Calculated properties

Crystal, System, Functional, Remark, Result
isolated slab with 6 metal-atom layers built from bulk ferroelectric Pca21 ZrO2 in the (010) orientation, "polar axis c, with 4 H2O taken up on each face per 27 Å² cell", HSE06 on r²SCAN+rVV10 geometries, not checked against measurements; some molecules are loosely bound and turn easily; sensitive to the arrangement of H, "absolute vacuum-level difference between the two surfaces 1.53 eV; IE shift vs. bare film (from bulk Ev, avg. of both faces) -0.60 eV"
"slab model of the tetragonal Hf0.5Zr0.5O2 (110) surface (P42/nmc, free-standing, 6 cation layers)", "indexed on a 3.6 × 3.6 × 5.2 Å cell, Hf and Zr in alternate planes, with 1 NH3 taken up on each face per 26 Å² cell", PBEsol on r²SCAN+rVV10 geometries, not checked against measurements; it may have no barrier to the lower form; sensitive to the arrangement of H; only metastable, absolute vacuum-level difference between the two surfaces 0.00 eV
a free-standing (110) film of 5 cation layers cut from polar orthorhombic (Pmn21) HfO2, "indexed on a 3.4 × 5.1 × 3.8 Å cell, with 2 × (O replaced by NH) on each face per 47 Å² cell", r²SCAN+rVV10, not checked against measurements; sensitive to the arrangement of H, "absolute vacuum-level difference between the two surfaces 0.01 eV; IE shift vs. bare film (from bulk Ev, avg. of both faces) -0.95 eV"
"freestanding corundum-type Ga2O3 (α phase, R-3c) nanosheet with (01-12) faces and a thickness of 8 cation layers", "indexed on a 5.0 × 5.0 × 13.4 Å cell, with 1 HF taken up on each face per 27 Å² cell", PBEsol on r²SCAN+rVV10 geometries, not checked against measurements; sensitive to the arrangement of H, absolute vacuum-level difference between the two surfaces 0.00 eV
unsupported (001) thin film of brookite-phase TiO2 with 6 cation layers, "indexed on a 9.2 × 5.4 × 5.1 Å cell, with 1 H2O taken up on each face per 50 Å² cell", LDA on r²SCAN+rVV10 geometries, not checked against measurements; sensitive to the arrangement of H, absolute vacuum-level difference between the two surfaces 0.00 eV